DFT results

| Compound | Symmetry | Functional | Volume [Å^3/atom] |
|---|---|---|---|
| NiPt5GeSi2 | I-4m2, no. 119 | GGA-PBEsol | 15 |